DFT results

## amorphous InGaZnO₄ (a-InGaZnO₄), Zn atom (bonded to 4 O; 3.58 Å from the defect) at an O vacancy (charge +2; the missing O was bonded to 1 In, 1 Ga and 2 Zn; nearest metals Ga at 2.0 Å, Zn at 2.1 Å, Zn at 2.2 Å, In at 2.4 Å and Ga at 3.5 Å)
r2SCAN results
remark: not checked against measurements; a learned potential made the glass; without the cell's charged background, about 0.2 eV higher per unit of positive charge; with the core hole its sign may differ
Zn 1s binding energy shift in the initial-state approximation, relative to the Zn mean in the pristine film: 0.39 eV
Zn 1s BE shift (initial state only, same atom, defective minus pristine): 0.41 eV